Computed values

| Formula | Symmetry | System | Theory | Remark | Result |
|---|---|---|---|---|---|
| sodium lanthanum titanate | R3, rhombohedral | - | DFT (PBEsol) | - | harmonic mean of the directional hole effective masses 2.504 m0 |
| CdO6PbTe | P312, trigonal | - | PET-OMat-S (machine-learned potential) | without LO-TO splitting | highest-frequency Γ mode without LO–TO splitting 583 1/cm |
| AgTi2 | Cmmm, orthorhombic | - | optB86b-vdW | doubtful: it includes the strain energy of another functional's geometry | energy difference ΔE with respect to the I4/mmm ordered configuration 164.1 meV atom⁻¹ |
| AgAu3Pd4Ta4 | C2, monoclinic | cell parameters taken from V4Pd4AgAu3 | DFT (r2SCAN) | - | calculated E_g 0.00 eV |
| Bi2S2Sb | C2/m, monoclinic | +1.5% biaxial strain parallel to (001) | hybrid DFT (HSE06) | - | a-axis lattice constant 11.81 Å; unit cell dimension b 4.240 Å; lattice constant c 12.81 Å; crystal density 6.865 g/cm³; ⟨d_NN⟩ 2.620 Å; d_min(Sb–first shell) 2.815 Å |
| IrBr2I2 | Cmmm | - | DFT (r2SCAN) | - | average DOS within approximately ±0.2 eV of the Fermi level 0.939 states/eV per atom |
| HgMnTe2 | P3m1, trigonal | - | DFT (PBEsol) | not the ground state | lowest q = 0 optical phonon frequency ν_opt (minus sign if imaginary) 26.04 1/cm; 589 nm reflectivity 36.77 %; real part of the complex refractive index at 589 nm 3.526; Im(ñ) at 589 nm 1.349; real part of the complex refractive index at 193 nm 1.488; Im(ñ) at 193 nm 1.936 |
| MoN2Ti | Pmm2, orthorhombic | - | MS-PBEl | - | average DOS within approximately ±0.2 eV of the Fermi level 0.060 states/eV per atom |